Calculated properties

## InGaZnO<sub>4</sub> in the amorphous state, O atom (bonded to 1 In and 2 Ga at 1.86 to 2.16 Å), melt-quench model no. 6, without defects
HSE06 on r2SCAN geometries results
remark: such values missed their lab check; a learned potential made the glass
¹⁷O quadrupolar coupling constant C_Q: 5.91 MHz